Simulation summary

Ti₂ZrHfN₄ [P4mm, No. 99] was studied in HSE06 (remark: doubtful: it includes the strain energy of another functional's geometry), where its ΔE_f equals -1.77 eV/atom.
A neutral In vacancy (6-fold site) in Pd2CuIn4 [R-3m] (28-atom cell) was studied in r2SCAN, where its mean radial displacement of the defect's first coordination shell (positive outward) equals 0.060 Å and its largest displacement of a host atom equals 0.133 Å.
Within optB88-vdW, a (1 1 0)-oriented surface of Al₅Ir₄Nb [P4/mmm, No. 123] (6.3 Å film) (remark: doubtful: it includes the strain energy of another functional's geometry) is found to have a specific surface energy of 2.04 J m-2.
Within PBEsol+DMFT, V3W5 [Im-3m] is found to have a maximum long-time d-shell magnetic moment in the paramagnetic phase of 0.071 μB, a largest instantaneous d-shell magnetic moment of 1.781 μB and a quasiparticle mass enhancement 1/Z of 1.090.